Simulation summary

When the (0001) surface plane of B2Fe5Ni3Y2 [P6mm] is calculated with r²SCAN, the specific surface energy is 2.1 J/m².
When the (103) surface plane of Ho2O2Se [I4/mmm] is calculated with r²SCAN, the specific surface energy is 0.9 J/m².
We ran r²SCAN+rVV10 on the (150) surface plane of AsGaS3 [Cmc2_1] (remark: perhaps lowered by a distortion) and found that its specific surface energy is 0.3 J/m².
When the (111) surface plane of Br3OP [Pnma] is calculated with r²SCAN+rVV10, the specific surface energy is 0.1 J/m².
We ran r²SCAN+rVV10 on the (001) surface plane of GeTe2 [I-42d] and found that its specific surface energy is 0.4 J/m².
We ran r²SCAN on the (0001) surface plane of OSn3Ti5 [P6_3/mcm] and found that its specific surface energy is 1.4 J/m².
We ran r²SCAN on the (11-23) surface of Ti6GeN [R-3m] and found that its specific surface energy is 2.3 J/m².
We ran r²SCAN on the (011) surface plane of C54 Si2Ti [Fddd] and found that its specific surface energy is 2.0 J/m².
We ran r²SCAN on the (20-21) surface plane of In7Sr2 [P-3m1] and found that its specific surface energy is 0.5 J/m².
We ran r²SCAN on the (01-12) surface plane of BaK2MnO8V2 [P-3m1] and found that its specific surface energy is 0.6 J/m².
When the (10-11) surface plane of Al2CaGe2O8 [P-3] is calculated with r²SCAN, the specific surface energy is 0.9 J/m².
We ran r²SCAN on the (110) surface plane of monoclinic Cu2GeS3 [Cc] and found that its specific surface energy is 0.4 J/m².
When the (001) surface of Zr3HgO [Cmcm] is calculated with r²SCAN, the specific surface energy is 1.7 J/m².
When the (122) surface plane of La3Si4Th3 [Amm2] is calculated with r²SCAN, the specific surface energy is 1.1 J/m².
We ran r²SCAN+rVV10 on the (02-21) surface plane of Hf3Li5Se8 [R-3m] and found that its specific surface energy is 0.7 J/m².
When the (100) surface of spinel CdIn2O4 [Fd-3m] is calculated with r²SCAN+rVV10, the specific surface energy is 1.4 J/m².
When the (102) surface plane of Ba3Sn2 [P4_32_12] is calculated with r²SCAN, the specific surface energy is 0.5 J/m².
When the (11-1) surface plane of Ag3Te4Zr [Pm] is calculated with r²SCAN, the specific surface energy is 0.1 J/m².
We ran r²SCAN on the (11-1) surface plane of Ag2MgSSe3Si [Cm] (remark: perhaps lowered by a distortion) and found that its specific surface energy is 0.4 J/m².
When the (10-1) surface plane of C5Ti6 [C2/m] is calculated with r²SCAN, the specific surface energy is 2.0 J/m².
When the (011) surface of Y3Ag [Pnma] is calculated with r²SCAN, the specific surface energy is 1.1 J/m².
When the (001) surface of Ti2Co3Pt3 [Pmmm] is calculated with r²SCAN, the specific surface energy is 2.4 J/m².
When the (100) surface plane of CoLaSb2 [P4/nmm] is calculated with r²SCAN, the specific surface energy is 0.9 J/m².
When the (041) surface of ZrRuZn4 [Cmcm] is calculated with r²SCAN (remark: perhaps lowered by a distortion), the specific surface energy is 1.1 J/m².